DFT results

BrClILi3 (Cc)
functional: CAM-B3LYP
remark: doubtful: it includes the strain energy of another functional's geometry
Li3ClI2–Li3ClBr2 mixing energy (Imm2 endmembers as reference): 4.474 meV/atom